Simulation summary

## Pt2Cu (space group I4/mmm)
PBEsol results
DOS near E_F (about ±0.2 eV): 1.216 states/eV per atom
mean Fermi velocity ⟨v_F⟩: 3.490 10⁵ m/s